Q: What does r2SCAN+rVV10 give for bis(ethylcyclopentadienyl)ruthenium adsorbed on a full inhibitor layer of butanethiol (bound by BuSH + OH* → C4H9S* + H2O; 3.3 per nm²), less one molecule per cell, on amorphous HfO2 with 6.7×10¹⁴ OH/cm² (A = 1.19 nm² per cell) (remark: not checked against measurements; one patch of a glass that a learned potential made)?
A: The molecular E_ads, negative for exothermic adsorption is -1.05 eV.

Task: estimate the optB88-vdW//r2SCAN+rVV10 result for H2 adsorbed on a full inhibitor layer of pivalic acid (bound by tBuCOOH + OH* → C5H9O2* + H2O; 0.7 per nm²) on methyl-functionalized amorphous SiO2 (model of SiOCH) with 2.8 Si-CH3/nm² and 1.4 OH/nm² (A = 1.45 nm² per cell) (remark: r2SCAN+rVV10 missed its lab check on layers' densities and losses; one patch of a glass that a learned potential made; the slab may have a lower form).
Answer: molecular E_ads, negative for exothermic adsorption -0.15 eV

Q: What does rev-vdW-DF2//r2SCAN+rVV10 give for TaCl5 adsorbed on a full inhibitor layer of aniline (bound by aniline → C6H6N* + ½ H2; 2.6 per nm²), less one molecule per cell, on bare Mo(110) (1.54 nm² cell) (remark: not checked against measurements)?
A: The molecular E_ads, negative for exothermic adsorption is -3.46 eV.

Task: estimate the rev-vdW-DF2//r2SCAN+rVV10 result for MoO2Cl2 adsorbed on a full inhibitor layer of methanesulfonic acid (bound by MeSO3H + OH* → CH3SO3* + H2O; 3.6 per nm²) on amorphous Al2O3 with 7.2×10¹⁴ OH/cm² (A = 1.11 nm² per cell) (remark: not checked against measurements; one patch of a glass that a learned potential made; the slab has a lower form).
Answer: molecular E_ads, negative for exothermic adsorption -0.69 eV

Q: What does HSE06-D3(BJ)//r2SCAN+rVV10 give for HfCl4 adsorbed on a full inhibitor layer of HCOOH (bound by HCOOH + NH2* → CHO2* + NH3; 4.3 per nm²), less one molecule per cell, on a-Si3N4 with an areal density of 4.3 per nm² for NH2 and 4.3 per nm² for NH (A = 1.16 nm² per cell) (remark: not checked against measurements; one patch of a glass that a learned potential made; the slab has a lower form)?
A: The molecular E_ads, negative for exothermic adsorption is -1.54 eV.

Task: estimate the r2SCAN+rVV10 result for Hf(NO3)4 adsorbed on a full inhibitor layer of butanethiol (bound by BuSH → C4H9* + S* + ½ H2; 2.7 per nm²) on bare W(110) (1.48 nm² cell) (remark: not checked against measurements; the adsorbed precursor is ionized, so this holds only at about one per cell).
Answer: molecular E_ads, negative for exothermic adsorption -1.00 eV

Q: What does ωB97M-V//r2SCAN+rVV10 give for bis(ethylcyclopentadienyl)ruthenium adsorbed on a full inhibitor layer of (dimethylamino)trimethylsilane (bound by SiMe3(NMe2) + H* → SiC3H9* + C2H7N; 3.4 per nm²) on (OH + H)/Si(100)-(2×1) (1 OH and 1 H per dimer, all OH on the same side of the row) (A = 1.18 nm² per cell) (remark: not checked against measurements; crowded by its periodic images)?
A: The molecular E_ads, negative for exothermic adsorption is -0.77 eV.

Task: estimate the r2SCAN+rVV10 result for bis(ethylcyclopentadienyl)ruthenium adsorbed on a full inhibitor layer of ethanethiol (bound by EtSH → C2H5S* + ½ H2; 6.1 per nm²), less one molecule per cell, on clean Cu(111) (A = 1.48 nm² per cell) (remark: not checked against measurements).
Answer: molecular E_ads, negative for exothermic adsorption -0.79 eV

Q: What does r2SCAN+rVV10 give for MoO2Cl2 adsorbed on a full inhibitor layer of pyridine (bound by pyridine → pyridine*; 2.5 per nm²) on clean Ru(0001) (A = 1.57 nm² per cell) (remark: not checked against measurements; the inhibitors move aside, over an unknown barrier)?
A: The molecular E_ads, negative for exothermic adsorption is -2.45 eV.

Q: What does rev-vdW-DF2//r2SCAN+rVV10 give for tricarbonyl(1,3-cyclohexadiene)ruthenium adsorbed on bare TiN(100) (1.16 nm² cell) (remark: not checked against measurements)?
A: The molecular E_ads, negative for exothermic adsorption is -1.10 eV.

Q: What does rev-vdW-DF2//r2SCAN+rVV10 give for butanethiol adsorbed on amorphous MoO3 with 4.1 OH/nm² (model of the native oxide on Mo) (A = 1.46 nm² per cell) (remark: not checked against measurements; one patch of a glass that a learned potential made)?
A: The molecular E_ads, negative for exothermic adsorption is -0.82 eV.